First-principles data

| crystal | system | theory | remark | result |
|---|---|---|---|---|
| amorphous 3:1:2 indium-gallium-zinc oxide | In atom (bonded to 5 O at 2.12 to 2.18 Å), defect-free quenched configuration #7 | LAK on r²SCAN geometries | such values missed their lab check, which had only other elements; a learned potential made the glass | QCC C_Q for In-115 170 MHz |
| amorphous 2:1:1 indium-gallium-zinc oxide | In atom (bonded to 5 O; 3.52 Å from the defect) at an O vacancy holding two H (charge 0; as two H on metals; the missing O was bonded to 4 In; nearest metals In at 1.9 Å, In at 2.4 Å, In at 2.6 Å, In at 3.5 Å and In at 3.6 Å) | HSE06 on r²SCAN geometries | such values missed their lab check, which had only other elements; a learned potential made the glass; includes a lasting rearrangement of the glass | QCC C_Q for In-115 195 MHz |
| amorphous In-Ga-O with In:Ga = 3:1 | In atom (bonded to 6 O; to 7 O without the defect; 3.95 Å from the defect) at interstitial H (charge +1; as a hydroxyl; nearest metals In at 2.5 Å, In at 2.7 Å, In at 2.7 Å, Ga at 2.8 Å and Ga at 2.9 Å) | LAK on r²SCAN geometries | such values missed their lab check, which had only other elements; a learned potential made the glass; includes a lasting rearrangement of the glass | QCC C_Q for In-115 -158 MHz |
| amorphous 5:1:6 indium-gallium-zinc oxide | In atom (bonded to 6 O; 2.66 Å from the defect) at interstitial H (charge +1; as a hydroxyl; nearest metals Zn at 2.2 Å, Zn at 2.5 Å, In at 2.6 Å, In at 2.7 Å and Ga at 2.9 Å) | r2SCAN meta-GGA | such values missed their lab check, which had only other elements; a learned potential made the glass | QCC C_Q for In-115 146 MHz; η_Q 0.59 |
| a-InGaZnO4 (cooling rate 3 K/ps) | In atom (bonded to 5 O; 3.69 Å from the defect) at an O vacancy (charge +2; the missing O was bonded to 1 In, 1 Ga and 2 Zn; nearest metals Ga at 1.9 Å, In at 2.1 Å, Zn at 2.5 Å, Zn at 2.5 Å and In at 3.7 Å) | LAK on r²SCAN geometries | such values missed their lab check, which had only other elements; a learned potential made the glass | QCC C_Q for In-115 314 MHz |
| In2O3 in the amorphous state | In atom (bonded to 5 O; 3.60 Å from the defect) at interstitial H (charge -1; as a hydroxyl; nearest metals In at 2.7 Å, In at 2.8 Å, In at 2.9 Å, In at 3.0 Å and In at 3.1 Å) | HSE06 on r²SCAN geometries | such values missed their lab check, which had only other elements; a learned potential made the glass; it may ionize in a larger cell; metals trap two of the electrons, and in HSE06 such forms are almost never as stable as charge +1 | QCC C_Q for In-115 -211 MHz |
| amorphous 2:1:3 indium-gallium-zinc oxide | In atom (with a share of the trapped electrons; neighbours O at 2.09, 2.14, 2.26 and 2.62 Å; nearest metal Ga at 2.63 Å; 2.09 Å from the defect) at an O vacancy holding one H (charge -1; as H on metal; the missing O was bonded to 2 In, 1 Ga and 1 Zn; nearest metals In at 2.1 Å, Zn at 2.1 Å, Ga at 2.1 Å, In at 2.2 Å and Zn at 3.3 Å) | LAK on r²SCAN geometries | such values missed their lab check, which had only other elements; a learned potential made the glass; metals trap two of the electrons, and in HSE06 such forms are almost never as stable as charge +1; includes a lasting rearrangement of the glass; the sign means little, as η is near 1 | QCC C_Q for In-115 -330 MHz; η_Q 0.91 |
| amorphous In-Ga oxide (In:Ga = 1:1) | In atom (with a share of the trapped electrons; neighbours O at 2.11, 2.15 and 2.20 Å; nearest metal Ga at 2.62 Å; 1.71 Å from the defect) at an O vacancy (charge 0; the missing O was bonded to 2 In and 1 Ga; nearest metals Ga at 1.5 Å, In at 1.7 Å, In at 2.7 Å, Ga at 3.1 Å and Ga at 3.2 Å) | r2SCAN meta-GGA | such values missed their lab check, which had only other elements; a learned potential made the glass | QCC C_Q for In-115 -286 MHz; η_Q 0.33 |
| amorphous 2:1:2 indium-gallium-zinc oxide | In atom (bonded to 6 O; 3.43 Å from the defect) at interstitial H (charge +1; as a hydroxyl; nearest metals Ga at 2.4 Å, In at 2.4 Å, In at 2.7 Å, Zn at 2.8 Å and Zn at 3.0 Å) | r2SCAN meta-GGA | such values missed their lab check, which had only other elements; a learned potential made the glass | QCC C_Q for In-115 216 MHz; η_Q 0.59 |
| amorphous 1:3:6 indium-gallium-zinc oxide | In atom (bonded to 6 O; to 5 O without the defect; 3.95 Å from the defect) at an O vacancy holding one H (charge -1; as H on metal; the missing O was bonded to 1 In and 2 Zn; nearest metals Zn at 1.8 Å, In at 2.1 Å, Zn at 2.8 Å, Zn at 2.8 Å and Zn at 3.0 Å) | LAK on r²SCAN geometries | such values missed their lab check, which had only other elements; a learned potential made the glass; it may ionize in a larger cell; metals trap two of the electrons, and in HSE06 such forms are almost never as stable as charge +1 | QCC C_Q for In-115 258 MHz |
| amorphous 2:2:1 indium-gallium-zinc oxide | In atom (bonded to 6 O at 2.07 to 2.61 Å), defect-free quenched configuration #8 | r²SCAN with semicore states | such values missed their lab check, which had only other elements; a learned potential made the glass | QCC C_Q for In-115 -149 MHz |
| amorphous In-Ga-Zn oxide (In:Ga:Zn = 10:1:1) | In atom (bonded to 5 O; 3.47 Å from the defect) at an O vacancy (charge +2; the missing O was bonded to 3 In; nearest metals In at 2.3 Å, In at 2.5 Å, In at 3.0 Å, In at 3.2 Å and In at 3.5 Å) | LAK on r²SCAN geometries | such values missed their lab check, which had only other elements; a learned potential made the glass; the sign means little, as η is near 1 | QCC C_Q for In-115 -299 MHz |
| amorphous In-Zn-O with In:Zn = 1:5 | In atom (bonded to 5 O; 3.39 Å from the defect) at an O vacancy holding one H (charge +1; as H on metal; the missing O was bonded to 3 In; nearest metals In at 2.1 Å, In at 2.2 Å, In at 2.9 Å, In at 3.5 Å and Zn at 3.6 Å) | r2SCAN meta-GGA | such values missed their lab check, which had only other elements; a learned potential made the glass | QCC C_Q for In-115 246 MHz; η_Q 0.84 |
| amorphous In-Zn oxide (In:Zn = 2:1) | In atom (with a share of the trapped electrons; neighbours O at 2.21, 2.21, 2.26, 2.30 and 2.37 Å; nearest metal In at 3.22 Å; 1.79 Å from the defect) at an O vacancy (charge 0; the missing O was bonded to 3 In; nearest metals In at 1.7 Å, In at 1.8 Å, In at 2.8 Å, In at 3.3 Å and In at 3.7 Å) | r2SCAN meta-GGA | such values missed their lab check, which had only other elements; a learned potential made the glass | QCC C_Q for In-115 132 MHz; η_Q 0.70 |
| amorphous In-Ga-O with In:Ga = 2:1 | In atom (bonded to 6 O; 3.98 Å from the defect) at an O vacancy holding one H (charge +1; as H on metal; the missing O was bonded to 3 In and 1 Ga; nearest metals In at 2.1 Å, Ga at 2.1 Å, In at 2.4 Å, In at 2.6 Å and In at 3.3 Å) | LAK on r²SCAN geometries | such values missed their lab check, which had only other elements; a learned potential made the glass | QCC C_Q for In-115 -79 MHz |
| amorphous 2:3:1 indium-gallium-zinc oxide | In atom (bonded to 5 O at 2.09 to 2.21 Å), defect-free quenched configuration #1 | HSE06 on r²SCAN geometries | such values missed their lab check, which had only other elements; a learned potential made the glass | QCC C_Q for In-115 339 MHz |
| amorphous 4:1:1 indium-gallium-zinc oxide | In atom (bonded to 6 O at 2.13 to 2.26 Å), defect-free quenched configuration #1 | r2SCAN meta-GGA | such values missed their lab check, which had only other elements; a learned potential made the glass | QCC C_Q for In-115 -165 MHz; η_Q 0.31 |
| amorphous In-Zn-O with In:Zn = 1:1 | In atom (bonded to 5 O; 2.61 Å from the defect) at an O vacancy (charge +2; the missing O was bonded to 4 In; nearest metals In at 2.1 Å, In at 2.3 Å, In at 2.6 Å, In at 2.7 Å and Zn at 3.0 Å) | HSE06 on r²SCAN geometries | such values missed their lab check, which had only other elements; a learned potential made the glass; includes a lasting rearrangement of the glass | QCC C_Q for In-115 221 MHz |
| amorphous In-Ga-Zn oxide (In:Ga:Zn = 4:2:3) | In atom (bonded to 5 O at 2.10 to 2.30 Å), defect-free, quenched sample 6 | r²SCAN with semicore states | such values missed their lab check, which had only other elements; a learned potential made the glass | QCC C_Q for In-115 243 MHz |
| amorphous In-Ga-Zn oxide (In:Ga:Zn = 1:1:4) | In atom (with a share of the trapped electrons; neighbours O at 2.14, 2.17, 2.22 and 2.24 Å; nearest metal In at 2.90 Å; 4.18 Å from the defect) at interstitial H (charge -1; as a hydroxyl; nearest metals Zn at 2.2 Å, Zn at 2.7 Å, In at 2.7 Å, Zn at 2.7 Å and Zn at 2.8 Å) | LAK on r²SCAN geometries | such values missed their lab check, which had only other elements; a learned potential made the glass; it may ionize in a larger cell; metals trap two of the electrons, and in HSE06 such forms are almost never as stable as charge +1 | QCC C_Q for In-115 204 MHz; η_Q 0.54 |
| amorphous 1:1:2 indium-gallium-zinc oxide | In atom (neighbours O at 2.03, 2.11, 2.18, 2.22 and 2.31 Å; nearest metal In at 3.00 Å; 2.0 Å from the defect) at an O vacancy (charge +2; the missing O was bonded to 2 In and 2 Zn; nearest metals In at 2.0 Å, Zn at 2.4 Å, In at 2.5 Å, Zn at 3.2 Å and Zn at 3.3 Å) | LAK on r²SCAN geometries | such values missed their lab check, which had only other elements; a learned potential made the glass; includes a lasting rearrangement of the glass | QCC C_Q for In-115 -329 MHz; η_Q 0.54 |
| amorphous 3:2:1 indium-gallium-zinc oxide | In atom (bonded to 6 O; 3.27 Å from the defect) at interstitial H (charge -1; as H on metal; nearest metals Ga at 1.8 Å, In at 2.0 Å, Zn at 2.4 Å, In at 2.5 Å and Ga at 2.8 Å) | HSE06 on r²SCAN geometries | such values missed their lab check, which had only other elements; a learned potential made the glass; usually not the lowest form at this charge; includes a lasting rearrangement of the glass | QCC C_Q for In-115 275 MHz |
| amorphous In-Ga-Zn oxide (In:Ga:Zn = 1:2:1) | In atom (bonded to 6 O at 2.10 to 2.22 Å), defect-free, quenched sample 3 | LAK on r²SCAN geometries | such values missed their lab check, which had only other elements; a learned potential made the glass | QCC C_Q for In-115 -153 MHz |
| amorphous In-Zn-O with In:Zn = 1:2 | In atom (bonded to 4 O at 2.03 to 2.10 Å), defect-free quenched configuration #2 | r2SCAN meta-GGA | such values missed their lab check, which had only other elements; a learned potential made the glass | QCC C_Q for In-115 -199 MHz; η_Q 0.81 |
| amorphous In-Zn oxide (In:Zn = 5:1) | In atom (bonded to 6 O at 2.14 to 2.43 Å), defect-free, quenched sample 1 | r2SCAN meta-GGA | such values missed their lab check, which had only other elements; a learned potential made the glass | QCC C_Q for In-115 -194 MHz; η_Q 0.48 |
| amorphous 5:1:3 indium-gallium-zinc oxide | In atom (bonded to 5 O; 2.96 Å from the defect) at an O vacancy (charge 0; the missing O was bonded to 1 Ga and 2 Zn; nearest metals Ga at 1.6 Å, Zn at 1.7 Å, Zn at 1.8 Å, In at 3.0 Å and Ga at 3.4 Å) | HSE06 on r²SCAN geometries | such values missed their lab check, which had only other elements; a learned potential made the glass | QCC C_Q for In-115 319 MHz |